{"formula": "triclinic Ce2AuP2O", "sg": "P-1", "xc": "DFT-r2SCAN", "mean Bader basin volume (Ce) [Å³]": 19.4, "mean Bader basin volume (Au) [Å³]": 24.1, "mean Bader basin volume (P) [Å³]": 23.3, "mean Bader basin volume (O) [Å³]": 13.4}
{"formula": "tetragonal Mg8CuZn4", "sg": "I4/m", "xc": "DFT-r2SCAN", "mean Bader basin volume (Mg) [Å³]": 15.0, "mean Bader basin volume (Cu) [Å³]": 14.4, "mean Bader basin volume (Zn) [Å³]": 27.2}